DFT results

| Formula | System | Functional | Remark | Result |
|---|---|---|---|---|
| aqueous-phase Si–N bond breaking by HF in silicon nitride modeled by the Si(NH2)2(OH)-NHSiH3 cluster | associative pathway, 4 additional explicit waters, etchant concentration 1 mol/L | r2SCAN-D4/SMD//B3LYP-D4 | this method missed its lab check | ΔG(separated reactants → adduct IM3) at 25 °C -18.6 kJ/mol; ΔG(isolated reactants → Si–N cleavage TS4) at 25 °C -11.1 kJ/mol; relative Gibbs energy of the post-reaction complex (25 °C, separated reactants as zero) -78.0 kJ/mol |
| Ti-O bond breaking by H3PO4(aq) in TiO2 modeled as a Ti(OH)F2-OTi(OH)3 cluster | 3 additional explicit waters, etchant concentration 1 mol/L, via initial coordination of the entering group to the metal | PBE0-D3(BJ)/SMD//B3LYP-D4 | this method missed its lab check; includes the metal's uptake of water; the metal may hold too few waters; forms with a further bridge, which can be much lower, were left out | relative Gibbs energy of IM3 (bond unbroken, new non-aqua ligand on the metal center, separated reactants = 0, 25 °C) -24.2 kJ/mol; ΔG(isolated reactants → Ti–O cleavage TS4) at 25 °C 6.7 kJ/mol; relative Gibbs energy of the post-reaction complex (25 °C, separated reactants as zero) -23.5 kJ/mol |
| Si–N bond cleavage by aqueous HF2⁻ in the silicon nitride cluster model SiF3-NHSi(NH2)3 | associative pathway, 3 additional explicit waters, etchant concentration 1 mol/L | PBE0-D3(BJ)/SMD//B3LYP-D4 | this method missed its lab check | ΔG(separated reactants → adduct IM3) at 25 °C -77.8 kJ/mol; ΔG(isolated reactants → Si–N cleavage TS4) at 25 °C -41.1 kJ/mol; relative Gibbs energy of the post-reaction complex (25 °C, separated reactants as zero) -69.8 kJ/mol |
| Si–N bond cleavage by aqueous H2PO4⁻ in the silicon nitride cluster model Si(NH2)2F-N(SiH3)2 | associative pathway, 3 additional explicit waters, etchant concentration 1 mol/L | LC-ωPBE-D3(BJ)/SMD//B3LYP-D4 | this method missed its lab check | ΔG(separated reactants → adduct IM3) at 25 °C -70.8 kJ/mol; Gibbs free energy of the fourth intermediate (adduct) relative to the separated reactants at 25 °C -36.4 kJ/mol; free-energy difference at 25 °C (fifth transition state, with Si–N cleavage, minus separated reactants) -14.7 kJ/mol; relative Gibbs energy of the post-reaction complex (25 °C, separated reactants as zero) -55.7 kJ/mol |